Al in Fm3̄m, #225, free-standing [100] nanowire (d = 1.27 nm), 32 atoms per repeat, 300 K, current along the wire
functional: RPBE on rescaled r²SCAN geometries
remark: not checked against measurements
ballistic conductance Gb: 22.4 G₀
ballistic conductance normalised to cross-sectional area: 1.31 ×10¹⁵ S/m²
bulk-normalized ballistic conductance per area: 0.859
relative conductivity σ/σ_bulk (constant-τ approximation, same τ for both): 0.599

low-density a-InGaZnO₄ (ρ = 5.24 g/cm³), O vacancy (charge +1; the missing O was bonded to 2 Ga and 1 Zn; nearest metals Ga at 1.8 Å, Zn at 2.1 Å, Ga at 2.7 Å, Zn at 3.1 Å and Zn at 3.6 Å)
functional: HSE06
remark: not checked against measurements; a learned potential made the glass
energy above the average of the two neighbouring charge states (positive values indicate a form that is never stable): 0.66 eV

the reaction NH3* + Br* → NH2* + HBr* on Mo(110) precovered with 3.6 Br per nm², 1.12 nm² cell
functional: harmonic transition-state theory on RPBE//rev-vdW-DF2
log10 of the forward rate coefficient in s⁻¹ per surface site at 200 °C, for unit coverages of the reactants: -6.2
log10 of the forward rate coefficient in s⁻¹ per surface site at 300 °C, for unit coverages of the reactants: -2.9
log10 of the forward rate coefficient in s⁻¹ per surface site at 400 °C, for unit coverages of the reactants: -0.7
log10 of the reverse rate constant in s⁻¹ at 300 °C, per site at unit coverages: 10.1

W at the Σ11 (113)[1-10] symmetric tilt grain boundary in fcc Cu, one solute atom per 0.85 nm²
functional: RPBE
remark: only its sign in r2SCAN was checked against measurements
Rice-Wang strengthening energy per solute atom (positive = strengthening, negative = embrittling), solute in its most stable site on either fracture surface: -0.12 eV

restructured bare (001) surface of monoclinic HfO₂ following exchange of 0.9 oxygen atoms per nm² for 2 F apiece, 1.05 nm² cell
functional: r²SCAN+rVV10
remark: a rebuilt layer, which a real surface needn't reach
mean Bader charge per added fluorine atom bonded to 2 Hf: -0.78 e
average F-Hf distance for added F with 2 bonded Hf neighbors: 2.175 Å

amorphous Ga2O3, Ga atom (neighbours O at 1.84, 1.85, 1.87 and 1.91 Å; nearest metal Ga at 3.20 Å; 4.09 Å from the defect) at an O vacancy (charge +1; the missing O was bonded to 4 Ga; nearest metals Ga at 1.7 Å, Ga at 2.1 Å, Ga at 2.2 Å, Ga at 2.3 Å and Ga at 3.3 Å)
functional: r2SCAN
remark: a learned potential made the glass; this form is never the stable one in HSE06
s-projected atomic spin population (PAW sphere): 0.007 electrons
p component of the local spin magnetization in the PAW sphere: 0.005 electrons
d spin density integrated over the atom's PAW sphere: 0.001 electrons

the aqueous half-reaction [CeF(H2O)7]³⁺ + e⁻ ⇌ [CeF(H2O)7]²⁺
functional: LC-ωPBE-D3(BJ)/SMD//B3LYP-D4 with no outer waters and a literature proton hydration energy
remark: the same calculation in ωB97M-V/SMD missed its lab check; the method's mean absolute error on like measurements is 0.44 V
standard potential E° vs. SHE: 2.61 V

reaction Ti(N(CH3)2)2* → Ti(CH3NCH2)(N(CH3)2)* + H* on Si/Ti-terminated C54-TiSi2(131) (axes a < b < c)
functional: harmonic transition-state theory on rev-vdW-DF2
remark: this method missed its lab check on barriers
log₁₀ of the forward rate constant kf (s⁻¹) at 200 °C: 8.2
log₁₀ of the forward rate constant kf (s⁻¹) at 300 °C: 8.8
log₁₀ of the forward rate constant kf (s⁻¹) at 400 °C: 9.3
log10 of the reverse rate constant in s⁻¹ at 300 °C, per site at unit coverages: 9.2

diamond cubic Si in Fd3̄m, #227, Ni–B complex (Niᵢ–B_Si), charge -1, C3v symmetry
functional: r2SCAN
remark: further local modes may be missing
B-Ni bond distance at the defect in the 64-site cell with one k-point: 2.008 Å
total magnetic moment (spin contribution): 0 μ_B

non-crystalline SiO₂ with free OH at an areal density of 1.4 nm⁻², etch step (*O)2SiF2 + H2O(g) → (*O)SiF2(OH) + *OH (H2O breaking the Si-O back bond; once the site has reacted with 1 HF), at the Si that starts bonded to F at 1.58, F at 1.58, O at 1.59 and O at 1.60 Å, whose 1.60 Å bond breaks, 1.45 nm² cell
functional: transition-state theory on HSE06-D3(BJ)//r²SCAN+rVV10
remark: r2SCAN+rVV10 missed its lab check on barriers; one patch of a glass that a learned potential made; one site of one small amorphous model; the surface is metastable, as it has a lower form
decadic logarithm of the barrier-crossing frequency per vacant site in s⁻¹ from the gas at 1 Torr and 25 °C: -9.4
decadic logarithm of the barrier-crossing frequency per vacant site in s⁻¹ from the gas at 1 Torr and 250 °C: -4.6
decadic logarithm of the barrier-crossing frequency per vacant site in s⁻¹ from the gas at 1 Torr and 600 °C: -1.8
log10(k/s⁻¹) for barrier crossing from the adsorbed state at 25 °C: -4.7
log10(k/s⁻¹) for barrier crossing from the adsorbed state at 250 °C: 2.2
log10(k/s⁻¹) for barrier crossing from the adsorbed state at 600 °C: 5.9

aqueous-phase ligand substitution [Sr(H₂O)₉]²⁺ + H₃SiO₄⁻ → [Sr(H₃SiO₄)(H₂O)₆]⁺ + 3 H₂O, ligand, in any protonation state: silicate
functional: r²SCAN-D4/SMD//B3LYP-D4 with 12 explicit outer waters
remark: the same calculation in ωB97M-V/SMD missed its lab check; the method's mean absolute error on like measurements is 1.9 log units
log10 of the stability constant at 25 °C: -2.5

perovskite SrTiO3 with 1 Zn for Sr in 8 formula units, stress-free, space group Amm2, pseudocubic axes a ≤ b ≤ c, single domain at 0 K and fixed strain
functional: PBEsol
remark: the same calculation in r2SCAN+rVV10 missed its lab check; the cell is polar, so this may be a frozen ferroelectric's response; omits the quantum motion that keeps real SrTiO3 non-polar
smallest eigenvalue of the static dielectric tensor: 34.6
intermediate principal static dielectric constant: 62.1
largest principal component of the total (electronic + ionic) static dielectric tensor: 230